DFT results

orthorhombic PtLiH₃ (No. 63) was studied in r2SCAN, where its mass per unit volume equals 7.28 g/cm³, its formation energy ΔEcp relative to the most competing phases equals 89 meV per atom, its atomization energy per atom equals 3.15 eV atom⁻¹ and its N(EF) equals 0.06 per eV per atom. Within r2SCAN+rVV10, rhombohedral YNa₂KBr₆ (No. 146) is found to have a formation energy from the elements of -2.0 eV atom⁻¹. Within r2SCAN, YNi4Cu8 (I4/mmm) is found to have a V/N of 12 Å^3/atom. orthorhombic SbS₂H (No. 62) was studied in r2SCAN+rVV10, where its formation energy from the elements equals -0.3 eV atom⁻¹.